Computed values

compound; symmetry; system; functional; remark; result
Ru3PtAl4; R-3m; neutral Al-on-Ru antisite (8-fold site), 32-atom cell, from the pure elements; LAK; doubtful: it includes the strain energy of another functional's geometry; E_form 0.92 eV
tetragonal SiS₂; I4̄2d; point defect Fe_Si, 12.5% Fe doping; vdW-DF2; -; "cell spin magnetic moment 4 Bohr magnetons; max. atomic spin moment m_s 2.832 Bohr magnetons"
orthorhombic Ag₄Ba; Fmmm; -; GGA-PBEsol; -; "lattice constant a 6.468 angstrom; lattice parameter b 6.471 angstrom; c-axis length 11.38 angstrom; density 7.935 g/cc; average nearest-neighbor distance 2.866 angstrom; average bond length from Ba to its 16 closest atoms 3.575 angstrom"
rhombohedral TaLa₂KO₆; R3; point defect Cs_K, substitution level 1/4; DD-r2SCANH; -; "computed maximum bandgap in the neighbourhood of the Fermi energy 6.128 eV; computed energy gap between occupied and unoccupied states 6.128 eV"
monoclinic Ti₅Te₈; C2/m; neutral point defect Tiᵢ, 26-site supercell; HSE12s; -; electronic density of states near the Fermi level (within about 0.4 eV) 0.585 states/eV per atom
tetragonal MoSc₂Si₂; P4/mbm; -; LDA; doubtful: it includes the strain energy of another functional's geometry; ΔE_f -0.71 eV/atom
MnP-type ZrTe(110); -; t_film = 5.0 Å; r2SCAN+D3(BJ)-ATM+SOC; -; electronic density of states near the Fermi level (within about 0.2 eV) 1.037 states/eV per atom
tetragonal BiBaS₂F; P4/nmm; -; GGA-PBEsol; -; ΔE_f -1.81 eV/atom
orthorhombic PdRb₂F₃Cl(110); Amm2; t_film = 5.3 Å; r2SCAN+SOC; doubtful: it includes the strain energy of another functional's geometry; surface energy per unit area 0.26 J m-2
rhombohedral MoVTi₂C₄(112̄0); R3m; t_film = 7.5 Å; HSE; doubtful: it includes the strain energy of another functional's geometry; surface energy per unit area 3.24 J m-2
cubic SnCoRuMn; F4̄3m; -; r²SCAN; -; net magnetization 1.12 μB per atom
gillardite (H₆Cu₃NiO₆Cl₂); -; neutral point defect Hᵢ, 36-site supercell; GGA-PBEsol; doubtful: the cells may be in different spin or electronic states, so their differences needn't come from the stated change; cell spin magnetic moment 6.207 Bohr magnetons